ordered GaP0.4As0.4Sb0.2 (R3m) by GFN1-xTB (tight binding) => lowest Γ-point phonon frequency excluding acoustic modes (imaginary reported as negative) 24.47 1/cm
Ru2TaTi (P4/mmm), at 4 GPa by MACE-MPA-0 (machine-learned potential) => lowest Γ-point phonon frequency excluding acoustic modes (imaginary reported as negative) 106.5 1/cm
ordered AlP0.5As0.5 (P-4m2), [001], [110] shear strain component = +4.5% by DFT (PBE) => lowest Γ-point phonon frequency excluding acoustic modes (imaginary reported as negative) 86.98 1/cm, mean clamped-ion dielectric constant 8.879
BaO9Pb2Ti3 (Cmmm) by DFT (PBE) => lowest Γ-point phonon frequency excluding acoustic modes (imaginary reported as negative) -217.6 1/cm
NiPtSi (Pm) by MACE-MPA-0 (machine-learned potential) => lowest Γ-point phonon frequency excluding acoustic modes (imaginary reported as negative) 58.88 1/cm
La3Sn (Pm-3m) by DFT (PBE) => lowest Γ-point phonon frequency excluding acoustic modes (imaginary reported as negative) 72.47 1/cm
ZrN (P63/mmc), -0.5% uniaxial strain along [0001] by SevenNet-l3i5 (machine-learned potential) => lowest Γ-point phonon frequency excluding acoustic modes (imaginary reported as negative) 171.4 1/cm
CKNO (R3m) by DFT (PBEsol) => lowest Γ-point phonon frequency excluding acoustic modes (imaginary reported as negative) 116.0 1/cm, mean clamped-ion dielectric constant 2.078, orientationally averaged refractive index in the long-wavelength limit 1.442, signed birefringence (n_ε − n_ω) 0.232
Al3As2Sb (P3m1), +0.5% (10-10) biaxial strain by PET-OMat-S (machine-learned potential) => lowest Γ-point phonon frequency excluding acoustic modes (imaginary reported as negative) 51.76 1/cm
ordered Ge0.125Si0.875 (P-43m) by DFT-LDA => lowest Γ-point phonon frequency excluding acoustic modes (imaginary reported as negative) 109.0 1/cm
CaC2-II (C2/c) by DFT (PBE) => lowest Γ-point phonon frequency excluding acoustic modes (imaginary reported as negative) 75.86 1/cm
antifluorite Na2Se, uniaxial ε_[001] = +2%, ε_⊥ = 0 by DFT (PBE) => lowest Γ-point phonon frequency excluding acoustic modes (imaginary reported as negative) 147.9 1/cm, mean clamped-ion dielectric constant 3.915